| compound | system | theory | length of the Si–Br bond to the leaving group [Å] | Si–F distance to the incoming group [Å] | ∠(new ligand–central atom–leaving group) [°] |
|---|---|---|---|---|---|
| the intermediate in the aqueous cleavage of the Si-Br bond of SiH2(SiH3)-Br (a cluster model of silicon after a halogen's etch) by HF2⁻ | 3 further explicit waters, etchant at 1 mol/L, associative path; at this point: adduct | B3LYP-D4/C-PCM | 2.973 | 1.701 | 179 |